Simulation summary

formula & symmetry & system & method & volume [Å³/atom] \\
\hline
wurtz-stannite Ag$_{2}$ZnSiS$_{4}$ & - & +1% (001) biaxial strain & PET-OMat-S (machine-learned potential) & 22 \\
CrAsSiO & P4/nmm, no. 129 & - & DFT-HSE06 & 19 \\
ordered GaP$_{0.2}$As$_{0.8}$ & I$\bar{4}$m2, no. 119 & - & DFT-HSE06 & 22 \\
Ti6C3N2 & C2/m & - & PET-OMAD-S (machine-learned potential) & 11 \\
GaAlN2 & R-3m & +1.5% uniaxial strain along [0001] & SCAN+rVV10 & 9 \\
L12 Pd$_{3}$Ag & - & -0.75% (001) biaxial strain & DFT-HSE06 & 15 \\
WSi$_{3}$C$_{4}$ & Amm2, no. 38 & -1.5% (001) biaxial strain & GFN1-xTB (tight binding) & 12 \\
TiFeIrIn & F$\bar{4}$3m, no. 216 & - & SOGGA & 14 \\